Computed values

Compound, Space group, Case, Functional, Result
trigonal SrCa2O3, "P-3m1, No. 164", -, r2SCAN, formation energy from the elements -3.11 eV/atom
orthorhombic TaMo2C2, "Pnma, No. 62", -, r2SCAN, mass per unit volume 11.04 g cm⁻³; energy relative to the most stable decomposition products 24 meV/atom; cohesive energy 7.22 eV/atom; total density of states (TDOS) at E_F 0.38 per eV per atom
monoclinic GdAsO3, "Cm, No. 8", -, r2SCAN, mass per unit volume 6.13 g cm⁻³; energy relative to the most stable decomposition products 112 meV/atom; cohesive energy 5.56 eV/atom
Sc2BiTe, Pbcm, (210) surface, r2SCAN, vacuum work function 4.16 eV